Simulation summary

Crystal, Symmetry, Case, Method, Remark, Electron effective mass [mₑ]
ordered SnS1.5Se0.5, Pmc2_1, [010] axis strained uniaxially by -1.2%, PBE+D3(BJ), doubtful, 0.34
ZrMoO5, Pm, -2% biaxial strain in the (010) plane, PBE, doubtful, 0.78
GaLaO3, Imma, "+1.5% strain along [001], no Poisson relaxation", PBE, -, 0.40
TiSnBa2O6, P4/mmm, at 6 gigapascals, PBEsol, doubtful, 0.63
As4SSe3I4, Pm, lattice parameters set to Sb4SSe3I4 values, LDA, -, 0.27
Ge3Si, R3m, -1% biaxial strain in the (10-10) plane, PBE, doubtful: the gap is so narrow that the bands may be inverted, 0.04
AlBi2ScO6, R3, biaxially strained by +3% in the (0001) plane, AM05, -, 0.53
ZrSiC2, P63mc, -, LDA, -, 0.46
Zr2PbSrO6, I-42m, biaxially strained by +3% in the (001) plane, PBE, doubtful, 0.50
SnCdO2, P4/nmm, -, LDA, -, 0.54
ZnMg2O3, P-3m1, [0001] axis strained uniaxially by +1.6%, PBEsol, -, 0.30
ScInO3, R3c, -, PBE, -, 0.39